Within transition-state theory on r2SCAN+rVV10, the reaction O-H* + Hf(NMe2)4 → O-Hf(NMe2)3* + HNMe2 (Hf(NMe2)4 = tetrakis(dimethylamido)hafnium) at a full inhibitor layer of butanethiol (bound by BuSH + OH* → C4H9S* + H2O; 2.7 per nm²) on amorphous TiO2 with 4.1 OH per 100 Å² of surface (1.46 nm² surface unit cell, gas-phase pressure of 10 Pa) (remark: not checked against measurements; a lower path may exist; a surface atom is drawn up, over an unknown barrier; from a constrained structure, not a true saddle; one patch of a glass that a learned potential made; the top may be a constrained point on the way into the layer; with estimated vibrations) is found to have a log10 of the net rate per site in s⁻¹ at 150 °C, ignoring competing reactions of -3.4, a log10 of the net rate per site in s⁻¹ at 250 °C, ignoring competing reactions of -1.5 and a log10 of the net rate per site in s⁻¹ at 350 °C, ignoring competing reactions of -2.2.